At the r2SCAN meta-GGA level, SrCa4La3 [Im-3m] shows a volume of 41.9 Å³/atom.
At the HSE06@PBE level, a two-dimensional structure of alpha-MgCl2 (layer count 3) shows an electron affinity of 1.91 eV.
According to DFT (PBEsol), a slab model of the (010) surface of NiCu5 (about 11 Å thick, with iron in place of the outermost copper) has a mean distance to the nearest neighbour of 2.473 Å, a height between the outermost atoms of 8.853 Å and a distance from a replaced site to the nearest atom of the rest of the film of 2.444 Å.
At the HSE06@PBE level, a two-dimensional structure of Hf2SnS3O3 shows a computed band gap of 2.14 eV.
At the rev-vdW-DF2 level, a two-dimensional structure of GeTiO3 [R-3] (layer count 2) shows a mean electron effective mass of 2.35 m_e.
According to DFT (PBE), the neutral Al vacancy (next to 11 Al and 1 Ni) in NiAl7 [P-1] (32 atoms per supercell) has a density of states within about 0.4 eV of the Fermi level of 0.418 states/eV per atom.
According to DFT-LDA, a two-dimensional structure of ordered Zr0.5Ti0.5Te2 (remark: doubtful) has a work function of 5.15 eV.
At the DFT-LDA level, a (110)-oriented surface of Ti4CN3 [P4/mmm] (film 6.4 angstroms in thickness) (remark: doubtful: it includes the strain energy of another functional's geometry) shows a surface energy of 1.89 J/m2.